the reaction Ni(PF3)4(g) + 2 Al(CH3)2Cl(g) + 3/2 H2(g) → NiAl(s) + Al(CH3)Cl2(g) + 4 PF3(g) + 3 CH4(g)
functional: rev-vdW-DF2
remark: this method missed its lab check, putting depositions too far uphill
ΔE$_{el}$ for the reaction: -1.23 eV
reaction free energy ΔG(T = 200 °C, p$_{i}$ = 1 bar for each gas): -3.45 eV
reaction free energy ΔG(T = 300 °C, p$_{i}$ = 1 bar for each gas): -3.90 eV
reaction free energy ΔG(T = 400 °C, p$_{i}$ = 1 bar for each gas): -4.34 eV

reaction Ir(EtCp)(chd)(g) + 3/16 chd(g) → Ir(s) + cyclo[C(CHCH3)CHCHCHCH](g) + C6H6(g) + 9/8 CH4(g), chd: 1,3-cyclohexadiene
functional: RPBE//rev-vdW-DF2
remark: this method missed its lab check, putting depositions too far uphill
ΔE$_{el}$ for the reaction: -1.20 eV
reaction free energy ΔG(T = 200 °C, p$_{i}$ = 1 bar for each gas): -2.87 eV
reaction free energy ΔG(T = 300 °C, p$_{i}$ = 1 bar for each gas): -3.18 eV
reaction free energy ΔG(T = 400 °C, p$_{i}$ = 1 bar for each gas): -3.50 eV

reaction Ru(acac)2(CO)2(g) + 2 BH3(g) → Ru(s) + 2 BH2OC(CH3)(CHC(CH3)(O))(g) + 1/2 C2H4(g) + CO2(g), acac: acetylacetonate
functional: rev-vdW-DF2
remark: this method missed its lab check, putting depositions too far uphill
ΔE$_{el}$ for the reaction: -4.14 eV
reaction free energy ΔG(T = 200 °C, p$_{i}$ = 1 bar for each gas): -4.19 eV
reaction free energy ΔG(T = 300 °C, p$_{i}$ = 1 bar for each gas): -4.24 eV
reaction free energy ΔG(T = 400 °C, p$_{i}$ = 1 bar for each gas): -4.29 eV

reaction Mo((CH3)3CN)2Cl2(g) + 2 Zn(C2H5)2(g) → Mo(s) + 2 Zn(C2H5)Cl(g) + 2 CH3C(CH2)CH3(g) + 2 C2H4(g) + 2 H2(g) + N2(g)
functional: rev-vdW-DF2
remark: this method missed its lab check, putting depositions too far uphill
ΔE$_{el}$ for the reaction: 2.67 eV
reaction free energy ΔG(T = 200 °C, p$_{i}$ = 1 bar for each gas): -2.15 eV
reaction free energy ΔG(T = 300 °C, p$_{i}$ = 1 bar for each gas): -3.01 eV
reaction free energy ΔG(T = 400 °C, p$_{i}$ = 1 bar for each gas): -3.87 eV